PBE gives FeCoMn2 [F-43m] a magnetic moment of 1.71 μB per atom.